Simulation summary

Q: What does ωB97M(2) with measured sublimation enthalpies and rev-vdW-DF2's formation energy of the solid give for the reaction NiCp(NO)(g) + 2 SiH4(g) → NiSi2(s) + CpH(g) + H2(g) + NH3(g) + H2O(g) (remark: the same calculation in ωB97M-V missed its lab check)?
A: The reaction enthalpy at 298 K is -4.09 eV.

Q: What does CCSD(T) with measured sublimation enthalpies and rev-vdW-DF2's formation energy of the solid give for the reaction Ta(CH3)3Cl2(g) + 2 SiH3N(CH3)2(g) → TaSi2(s) + 2 CH3NCH2(g) + 3/2 H2(g) + 3 CH4(g) + 2 HCl(g)?
A: The reaction enthalpy at 298 K is -0.23 eV.

Task: estimate the CCSD(T) with measured sublimation enthalpies and rev-vdW-DF2's formation energy of the solid result for the reaction 3 IrCl(CO)3(g) + 13/6 Si3H8(g) → Ir3Si5(s) + 3/2 SiCl2(g) + 9 CO(g) + 26/3 H2(g).
Answer: reaction enthalpy at 298 K -2.98 eV

Task: estimate the ωB97M-V with measured sublimation enthalpies result for the reaction Rh(acac)(cod)(g) + 3/4 CH3OH(g) → Rh(s) + CH2CO(g) + 5 C2H4(g) + 7/4 CO(g) (acac: acetylacetonate, cod: 1,5-cyclooctadiene) (remark: this method missed its lab check).
Answer: reaction enthalpy at 298 K 4.33 eV